Simulation summary

- ordered Cd0.25Mg0.5Zn0.25S0.75Se0.25 (Cm): PET-OMAD-S (machine-learned potential) transverse speed of sound in a polycrystal 2.283 km/s, elastic Debye temperature 268.9 K